DFT results

HSE predicts that a C vacancy near the SiO2 interface on both polar faces of 4H-SiC (model 3) (0.7 Å into the 4H-SiC from interface 2, the C face, (000-1), of 4H-SiC against SiO2, at a site bonded to 4 Si) (remark: one site in one model; shallow levels aren't counted; the defect moves or rebonds away from this site; includes a wider rearrangement of the stack) has a stable charge with the Fermi level at the VBM of 4H-SiC of 2 e and a stable charge with the Fermi level at the CBM of 4H-SiC of 0.00 e.